Calculated properties

A-type La2O3, Y–O defect pair (Y_La–O_i), charge state -2, 4-fold coordinated O site, C1 symmetry by RPBE at r2SCAN's lattice (remark: the structure may be metastable in r2SCAN) -> O–Y bond length at the defect 2.213 Å